DFT results

We ran r2SCAN on Ag2VO2(AsO4) (P-1) and found that its m<sub>e</sub>* at 7° from a is 1.2 m_e, its effective electron mass at 16° to the ab-plane normal is 7.2 m_e and its m<sub>e</sub>* at 15° from b is 19 m_e.
We ran r²SCAN+rVV10 on orthorhombic Au(O<sub>2</sub>)F (C222<sub>1</sub>, #20) and found that its electron effective mass along [100] is 0.93 m_e, its conduction-band effective mass along c is 0.99 m_e and its effective electron mass in the b direction is 1.6 m_e.